Compound	Symmetry	Functional	Lattice constant a [Å]	Lattice constant b [Å]	Lattice constant c [Å]	Density [g/cm³]	Mean distance to the nearest neighbour [Å]	Β of the conventional cell [°]
K₄AgAuBi₂	C2/m	DFT (r2SCAN)	8.216	10.66	6.471	5.151	3.191	90.59
ZrTi₃Si₄	Pm	DFT (PBE)	5.099	3.688	6.674	4.594	2.518	90.61